Compound	Case	Theory	Remark	Standard reduction potential vs SHE [V]
electrode reaction [TiCl4(H2O)2](aq) + e⁻ → [TiCl4(H2O)2]⁻(aq)	-	ωB97M-V/SMD//B3LYP-D4 with no outer waters and a literature proton hydration energy	this method missed its lab check; the method's mean absolute error on like measurements is 0.49 V	0.78
electrode reaction [Cu(C6H12NO4)(H2O)2]⁺ + e⁻ ⇄ [Cu(C6H12NO4)(H2O)] + H2O (aqueous)	ligand, in any protonation state: bicinate	PBE0-D3(BJ)/SMD//B3LYP-D4 with no outer waters and a literature proton hydration energy	the same calculation in ωB97M-V/SMD missed its lab check; the method's mean absolute error on like measurements is 0.38 V	-0.15
aqueous half-reaction [Cu(NH3)3(H2O)3]³⁺ + e⁻ ⇌ [Cu(NH3)3(H2O)2]²⁺ + H2O	-	r²SCAN-D4/SMD//B3LYP-D4 with no outer waters and a literature proton hydration energy	the same calculation in ωB97M-V/SMD missed its lab check; the method's mean absolute error on like measurements is 0.26 V	2.16
aqueous [CrF3(H2O)3]/[CrF3(H2O)2]⁻ couple with release of H2O	-	LC-ωPBE-D3(BJ)/SMD//B3LYP-D4 with no outer waters and a literature proton hydration energy	the same calculation in ωB97M-V/SMD missed its lab check; the method's mean absolute error on like measurements is 0.44 V; a structure keeps a stray imaginary mode	-0.71
aqueous half-reaction [Ce(C6H5O7)(H2O)5]⁺ + H2O + e⁻ ⇌ [Ce(C6H5O7)(H2O)6]	ligand, in any protonation state: citrate	PBE0-D3(BJ)/SMD//B3LYP-D4 with no outer waters and a literature proton hydration energy	the same calculation in ωB97M-V/SMD missed its lab check; the method's mean absolute error on like measurements is 0.38 V	1.28
half-cell reaction [TeO2F4]²⁻(aq) + 2 H⁺(aq) + 2 e⁻ ⇌ [TeOF4]²⁻(aq) + H2O in water	-	r²SCAN-D4/SMD//B3LYP-D4 with 12 explicit outer waters	the method's mean absolute error on like measurements is 0.30 V	1.08
electrode reaction [Ni(NH3)3(H2O)3]³⁺ + e⁻ ⇄ [Ni(NH3)3(H2O)3]²⁺ (aqueous)	-	ωB97M-V/SMD//B3LYP-D4 with no outer waters and a literature proton hydration energy	this method missed its lab check; the method's mean absolute error on like measurements is 0.49 V	2.56
electrode reaction [WO2Cl(OH)3]²⁻ + H⁺ + e⁻ = [WOCl(OH)4]²⁻ (aq)	-	PBE0-D3(BJ)/SMD//B3LYP-D4 with no outer waters	the same calculation in ωB97M-V/SMD missed its lab check; the method's mean absolute error on like measurements is 0.38 V	-0.67